Task: estimate the r²SCAN+rVV10 result for an O vacancy near the interface of amorphous Al2O3 on SnO(001) (7.6 Å into the SnO from interface 2, at a site bonded to 4 Sn) (remark: one site in one model; one charge is only metastable; not converged with the cell's size; the same calculation in HSE06 missed its lab check).
Answer: trap energy ET − EV for the +2/+1 transition, with respect to the SnO valence band -0.44 eV